Computed values

HSE06+D3(BJ) predicts that an isolated sheet of Zr₃TaTe₈ [No. 166] (1 layer) (remark: doubtful) has a work function Φ of 4.7 eV.
r2SCAN meta-GGA predicts that a (100) slab of KMnF₃ (about 9 Å thick) (remark: not the ground state) has an electron affinity (EA) of 2.2 eV.
DFT (PBEsol) predicts that a (11-20) slab of ordered Rb₂S₀.₅Se₀.₅ [No. 166] (8.3 Å film) has an electron affinity (EA) of 1.8 eV.
DFT (PBEsol) gives F incorporated on the O sublattice (2-fold site) in CaGa₂As₂O₇ [No. 155] (1 in 21) an energy of substitution of 1.1 eV.
r2SCAN meta-GGA gives La₂Ir₂Al₂Ga [No. 12] a volume of 21 Å³/atom.
r2SCAN meta-GGA predicts that a neutral Cu vacancy in Ag7Cu [I4/mmm] (32-atom cell) has an average outward relaxation of the first-neighbor shell around the defect of -0.001 Å and a maximum host-atom displacement Δr_max of 0.015 Å.
mTASK gives Au₅Sn [No. 12] a reflectivity R(λ = 589 nm) of 77.38 %, an optical constant k at λ = 589 nm of 4.614, a refractive index at 193 nm of 1.478 and an optical constant k at λ = 193 nm of 1.689.
PBEsol+D3(BJ) predicts that an isolated sheet of ordered In₀.₂₅Ga₀.₇₅Se₀.₇₅S₀.₂₅ [No. 6] (2 layers) (remark: doubtful) has an electron affinity (EA) of 4.0 eV.
HSE06 hybrid DFT gives the (110) surface of Fe5CoNi4 [P4/mmm] (3.5 Å film) (remark: doubtful: it includes the strain energy of another functional's geometry) a γ_surf of 2.0 J/m².
r²SCAN+D3(BJ) predicts that CsRbCd2Sb2 [P-3m1] has a calculated widest band gap in the vicinity of the Fermi level of 0.427 eV and a calculated ε(lowest unoccupied) − ε(highest occupied) of 0.427 eV.
HSE12s predicts that a (110) slab of CoNi₂Cu [No. 123] (5.2 Å film) (remark: doubtful: the run may have ended in a false, metastable or unconverged electronic or spin state) has a work function Φ of 4.2 eV.
r2SCAN meta-GGA predicts that the (11-20) surface of YScAu2Ga2 [P-3m1] (6.6 Å film) has a density of states within about 0.2 eV of the Fermi energy of 0.712 states/eV per atom.
rVV10 predicts that an isolated sheet of TaSn₂Se₆ [No. 12] (2 layers) (remark: doubtful: the cells may differ in a second way, such as a distortion that only some of them made, so their differences needn't come from the stated change) has a density of states within about 0.2 eV of the Fermi energy of 0.241 states/eV per atom.
HSE06 hybrid DFT predicts that MgIrGe [P4/nmm] has a density of states within about 0.2 eV of the Fermi energy of 0.347 states/eV per atom.
HSE06 hybrid DFT gives Sb incorporated on the Sn sublattice in RhSn₂ [No. 225] (1 in 16) a density of states within about 0.4 eV of the Fermi energy of 0.288 states/eV per atom.
r²SCAN+D3(BJ) predicts that a sheet of LiScI4 [C2/m] (1 layer) has an electron affinity (EA) of 4.5 eV.
BEEF-vdW gives Nb incorporated on the Hf sublattice in HfSb [No. 198] (1 in 16) a density of states within about 0.4 eV of the Fermi energy of 0.421 states/eV per atom.
HSE06 hybrid DFT gives a (11-20) slab of BeCdSSe [No. 156] (13.3 Å film) a nearest-neighbor distance averaged over all atoms of 2.254 Å, a film thickness (nucleus to nucleus) of 12.46 Å and a minimum nearest-neighbour distance of 2.053 Å.
HSEsol gives Ge incorporated on the Cu sublattice in CuAl₂O₄ [No. 70] (1 in 4) (remark: doubtful: the run may have ended in a false, metastable or unconverged electronic or spin state) a spin polarisation near the Fermi level of -99.76 % and a largest local spin magnetic moment μ_spin of 0.397 μ_B.
DFT (PBEsol) predicts that HfZr4CN4 [I4mm] (remark: doubtful) has a density of states within about 0.4 eV of the Fermi energy of 0.277 states/eV per atom.
HSE06 hybrid DFT gives Cl incorporated on the Br sublattice in KHBr₂ [No. 140] (1 in 16) a calculated widest band gap in the vicinity of the Fermi level of 5.481 eV and a calculated ε(lowest unoccupied) − ε(highest occupied) of 5.481 eV.
r2SCAN meta-GGA gives the (11-20) surface of CsClF6 [R-3] (11.8 Å film) a calculated Eg^dir of 3.482 eV.
r2SCAN meta-GGA predicts that a neutral Zn-site vacancy (site 2 of 2) in NiCu₇Zn₄ [No. 2] (24-atom cell) has a density of states within about 0.4 eV of the Fermi energy of 0.342 states/eV per atom.
r2SCAN meta-GGA gives Ru₂CoNi₂Al₅ [No. 123] a density of states within about 0.4 eV of the Fermi energy of 0.427 states/eV per atom, a spin polarisation near the Fermi level of 6.71 % and a largest local spin magnetic moment μ_spin of 0.719 μ_B.